Computed values

Task: estimate the r2SCAN+rVV10 result for C12H12CoS (C2, No. 5).
Answer: shear modulus of elasticity 3.5 GPa, Young's modulus of elasticity 9.5 GPa, Poisson's ratio (μ) 0.37, theoretical density 1.65 g/cm^3, inverse volume compressibility 12.1 GPa and universal anisotropy 2.6

Task: estimate the r²SCAN result for intermetallic Pt4Cu5Al (P-1, No. 2).
Answer: shear modulus of elasticity 62.7 GPa, Young's modulus of elasticity 171 GPa, Poisson's ratio (μ) 0.36, theoretical density 14.1 g/cm^3, inverse volume compressibility 203 GPa and universal anisotropy 2.2

Task: estimate the r²SCAN result for intermetallic YNiRhGa2 (P4/nmm, No. 129).
Answer: shear modulus of elasticity 41.5 GPa, Young's modulus of elasticity 112 GPa, Poisson's ratio (μ) 0.35, theoretical density 7.74 g/cm^3, inverse volume compressibility 129 GPa and universal anisotropy 0.25

Task: estimate the r²SCAN result for Mg1 O8 P2 Sn1 (C2/m, No. 12).
Answer: shear modulus of elasticity 66.0 GPa, Young's modulus of elasticity 159 GPa, Poisson's ratio (μ) 0.20, theoretical density 4.05 g/cm^3, inverse volume compressibility 78.7 GPa and universal anisotropy 0.69

Task: estimate the r²SCAN result for ordered HgSn0.5Si0.5P2 (I-4, No. 82).
Answer: shear modulus of elasticity 37.3 GPa, Young's modulus of elasticity 95.7 GPa, Poisson's ratio (μ) 0.28, theoretical density 6.00 g/cm^3, inverse volume compressibility 74.0 GPa and universal anisotropy 0.67

Q: What does r²SCAN give for the lanthanum yttrium oxide LaY15O24 (C2, No. 5)?
A: The shear modulus of elasticity is 63.6 GPa, the Young's modulus of elasticity is 167 GPa, the Poisson's ratio (μ) is 0.31, the theoretical density is 5.09 g/cm^3, the inverse volume compressibility is 146 GPa and the universal anisotropy is 0.11.

Task: estimate the r²SCAN result for Ba3CrN4 (Pnma).
Answer: shear modulus of elasticity 28.5 GPa, Young's modulus of elasticity 76.1 GPa, Poisson's ratio (μ) 0.33, theoretical density 5.90 g/cm^3, inverse volume compressibility 75.0 GPa and universal anisotropy 0.63

Q: What does r²SCAN give for V2MnIr (F-43m)?
A: The shear modulus of elasticity is 108 GPa, the Young's modulus of elasticity is 274 GPa, the Poisson's ratio (μ) is 0.27, the theoretical density is 10.6 g/cm^3, the inverse volume compressibility is 195 GPa and the universal anisotropy is 0.08.

Q: What does r²SCAN give for the calcium hafnium niobium nitride Ca2HfNbN4 (P2/m, No. 10)?
A: The shear modulus of elasticity is 147 GPa, the Young's modulus of elasticity is 352 GPa, the Poisson's ratio (μ) is 0.20, the theoretical density is 6.77 g/cm^3, the inverse volume compressibility is 193 GPa and the universal anisotropy is 0.05.

Task: estimate the r²SCAN result for the barium bismuth copper oxide Ba2BiCu4O8 (Cmmm, No. 65).
Answer: shear modulus of elasticity 47.2 GPa, Young's modulus of elasticity 125 GPa, Poisson's ratio (μ) 0.32, theoretical density 6.94 g/cm^3, inverse volume compressibility 112 GPa and universal anisotropy 1.7

Q: What does r²SCAN give for Sc4AsTeSe2 (P2/m)?
A: The shear modulus of elasticity is 48.3 GPa, the Young's modulus of elasticity is 121 GPa, the Poisson's ratio (μ) is 0.25, the theoretical density is 5.17 g/cm^3, the inverse volume compressibility is 80.8 GPa and the universal anisotropy is 0.76.

Task: estimate the r²SCAN result for cobalt arsenide sulfide (CoAsS) (P2_13, No. 198).
Answer: shear modulus of elasticity 120 GPa, Young's modulus of elasticity 281 GPa, Poisson's ratio (μ) 0.17, theoretical density 6.41 g/cm^3, inverse volume compressibility 142 GPa and universal anisotropy 0.17
Experimentally, it has a density of 6330 kg/m³ (cobaltite).

Task: estimate the r²SCAN result for the yttrium palladium phosphide YPd5P (P4/mmm, No. 123).
Answer: shear modulus of elasticity 46.6 GPa, Young's modulus of elasticity 127 GPa, Poisson's ratio (μ) 0.36, theoretical density 9.53 g/cm^3, inverse volume compressibility 154 GPa and universal anisotropy 0.85

Q: What does r2SCAN+U+rVV10 give for the rubidium vanadium bromide RbV2Br6 (C2/m, No. 12)?
A: The shear modulus of elasticity is 8.4 GPa, the Young's modulus of elasticity is 22.1 GPa, the Poisson's ratio (μ) is 0.31, the theoretical density is 3.78 g/cm^3, the inverse volume compressibility is 16.9 GPa and the universal anisotropy is 1.9.

Task: estimate the r2SCAN+U result for the zinc cobalt fluoride Zn2CoF6 (R3, No. 146).
Answer: shear modulus of elasticity 28.2 GPa, Young's modulus of elasticity 74.3 GPa, Poisson's ratio (μ) 0.32, theoretical density 4.53 g/cm^3, inverse volume compressibility 67.9 GPa and universal anisotropy 0.13

Q: What does r2SCAN+rVV10 give for the dysprosium cadmium telluride Dy2CdTe4 (Fd-3m, No. 227)?
A: The shear modulus of elasticity is 14.4 GPa, the Young's modulus of elasticity is 39.1 GPa, the Poisson's ratio (μ) is 0.36, the theoretical density is 6.44 g/cm^3, the inverse volume compressibility is 47.4 GPa and the universal anisotropy is 0.66.

Task: estimate the r²SCAN result for intermetallic La3IrPd2Sn3 (P-62m, No. 189).
Answer: shear modulus of elasticity 44.4 GPa, Young's modulus of elasticity 115 GPa, Poisson's ratio (μ) 0.30, theoretical density 9.16 g/cm^3, inverse volume compressibility 95.0 GPa and universal anisotropy 0.06

Q: What does r²SCAN give for intermetallic LaPdPt2Al2 (P-3m1, No. 164)?
A: The shear modulus of elasticity is 41.4 GPa, the Young's modulus of elasticity is 112 GPa, the Poisson's ratio (μ) is 0.35, the theoretical density is 10.2 g/cm^3, the inverse volume compressibility is 122 GPa and the universal anisotropy is 0.46.

Q: What does r²SCAN give for chalcopyrite BeSiAs2 (I-42d)?
A: The shear modulus of elasticity is 63.9 GPa, the Young's modulus of elasticity is 153 GPa, the Poisson's ratio (μ) is 0.20, the theoretical density is 4.10 g/cm^3, the inverse volume compressibility is 83.8 GPa and the universal anisotropy is 0.29.

Q: What does r²SCAN give for intermetallic TiCu3Al2 (P6_3/mmc, No. 194)?
A: The shear modulus of elasticity is 67.5 GPa, the Young's modulus of elasticity is 174 GPa, the Poisson's ratio (μ) is 0.29, the theoretical density is 6.00 g/cm^3, the inverse volume compressibility is 138 GPa and the universal anisotropy is 0.11.

Task: estimate the r²SCAN result for intermetallic TiFeCo2 (Fm-3m, No. 225).
Answer: shear modulus of elasticity 104 GPa, Young's modulus of elasticity 262 GPa, Poisson's ratio (μ) 0.26, theoretical density 7.46 g/cm^3, inverse volume compressibility 180 GPa and universal anisotropy 0.16

Q: What does r²SCAN give for intermetallic Zr2Zn3In3 (Pmmm, No. 47)?
A: The shear modulus of elasticity is 63.4 GPa, the Young's modulus of elasticity is 157 GPa, the Poisson's ratio (μ) is 0.24, the theoretical density is 7.89 g/cm^3, the inverse volume compressibility is 98.6 GPa and the universal anisotropy is 0.02.

Task: estimate the r²SCAN result for the titanium nickel germanide TiNi5Ge (P4/mmm, No. 123).
Answer: shear modulus of elasticity 80.1 GPa, Young's modulus of elasticity 210 GPa, Poisson's ratio (μ) 0.31, theoretical density 8.09 g/cm^3, inverse volume compressibility 189 GPa and universal anisotropy 0.47

Q: What does r2SCAN+U give for Ag1 Ce1 O12 P4 (P2_1/c, No. 14)?
A: The shear modulus of elasticity is 29.5 GPa, the Young's modulus of elasticity is 74.2 GPa, the Poisson's ratio (μ) is 0.26, the theoretical density is 3.87 g/cm^3, the inverse volume compressibility is 49.6 GPa and the universal anisotropy is 0.36.

Q: What does r2SCAN+rVV10 give for the lanthanum yttrium selenide LaY3Se4 (P6_3/mmc, No. 194)?
A: The shear modulus of elasticity is 38.0 GPa, the Young's modulus of elasticity is 98.7 GPa, the Poisson's ratio (μ) is 0.30, the theoretical density is 6.05 g/cm^3, the inverse volume compressibility is 82.0 GPa and the universal anisotropy is 1.1.

Q: What does r²SCAN give for ordered BeGe0.5Si0.5N2 (I-4, No. 82)?
A: The shear modulus of elasticity is 170 GPa, the Young's modulus of elasticity is 407 GPa, the Poisson's ratio (μ) is 0.20, the theoretical density is 4.15 g/cm^3, the inverse volume compressibility is 223 GPa and the universal anisotropy is 0.63.

Q: What does r²SCAN give for GaIr2O6 (P321)?
A: The shear modulus of elasticity is 114 GPa, the Young's modulus of elasticity is 297 GPa, the Poisson's ratio (μ) is 0.31, the theoretical density is 9.95 g/cm^3, the inverse volume compressibility is 248 GPa and the universal anisotropy is 0.79.

Q: What does r²SCAN give for intermetallic Pd7Al3 (C2/m, No. 12)?
A: The shear modulus of elasticity is 61.6 GPa, the Young's modulus of elasticity is 165 GPa, the Poisson's ratio (μ) is 0.34, the theoretical density is 9.51 g/cm^3, the inverse volume compressibility is 174 GPa and the universal anisotropy is 0.32.

Q: What does r2SCAN+rVV10 give for La4N2Te2S (C2/m)?
A: The shear modulus of elasticity is 30.7 GPa, the Young's modulus of elasticity is 78.2 GPa, the Poisson's ratio (μ) is 0.27, the theoretical density is 6.08 g/cm^3, the inverse volume compressibility is 57.1 GPa and the universal anisotropy is 0.41.

Q: What does r²SCAN give for LiSmP4O12 (C2/c)?
A: The shear modulus of elasticity is 37.3 GPa, the Young's modulus of elasticity is 92.7 GPa, the Poisson's ratio (μ) is 0.24, the theoretical density is 3.48 g/cm^3, the inverse volume compressibility is 58.6 GPa and the universal anisotropy is 0.55.

Q: What does r²SCAN give for IrPt2Ga8 (C2/m)?
A: The shear modulus of elasticity is 48.1 GPa, the Young's modulus of elasticity is 126 GPa, the Poisson's ratio (μ) is 0.31, the theoretical density is 10.5 g/cm^3, the inverse volume compressibility is 108 GPa and the universal anisotropy is 1.6.

Task: estimate the r2SCAN+rVV10 result for the thallium holmium telluride TlHoTe2 (R-3m, No. 166).
Answer: shear modulus of elasticity 22.6 GPa, Young's modulus of elasticity 56.3 GPa, Poisson's ratio (μ) 0.25, theoretical density 7.70 g/cm^3, inverse volume compressibility 36.9 GPa and universal anisotropy 1.4
In the lab, it shows a density of 7.48 g/cm³ (α-NaFeO2 type, X-ray density).